Simulation summary

## CGe3Si6 in Imm2
GFN1-xTB (tight binding) results
remark: without LO-TO splitting
ω_max(Γ): 466 1/cm

## copper aluminium diselenide in P42/m, No. 84, +2.25% biaxial (001) strain at constant perpendicular cell length
MACE-MPA-0 (machine-learned potential) results
remark: without LO-TO splitting
ω_max(Γ): 394 1/cm

## Sr2Li2HfSe5 in C2/m, No. 12
rev-vdW-DF2 results
calculated VBM–CBM gap: 0.69 eV

## In2SeS in Cm, No. 8, uniaxial strain ε = -2% along [010]
rev-vdW-DF2 results
E_strain: 1.733 meV per atom
uniaxial stress σ (positive in tension): -1.083 GPa